Task: estimate the DFT (r2SCAN) result for the (100) face of Mg2Au3Zn [P4/mmm, No. 123] (a half layer of Au termination above Mg2Zn).
Answer: surface energy 1.21 J/m2

Q: What does hybrid DFT (HSE06) give for Ag6Te2Se [C2/c]?
A: The calculated layer band gap is 0.49 eV.

Q: What does r2SCAN+rVV10 give for the (100) face of As2Se2S [C2/m, No. 12] (Se termination above As)?
A: The surface energy is 0.20 J/m2.

Task: estimate the r2SCAN with HSE06 band edges result for Li-site Pm in beta-Li3PO4 (Wyckoff 2a (0, 0.16, 0), at the chemical potential limit that most favors the defect) (remark: further charges may be stable).
Answer: formation energy with Fermi level at valence band top (charge +2) -5.39 eV, formation energy with Fermi level at valence band top (charge +1) 0.07 eV, formation energy with Fermi level at valence band top (charge 0) 5.00 eV, formation energy with Fermi level at valence band top (charge -1) 12.32 eV, formation energy with Fermi level at valence band top (charge -2) 19.53 eV and formation energy with Fermi level at valence band top (charge -3) 27.82 eV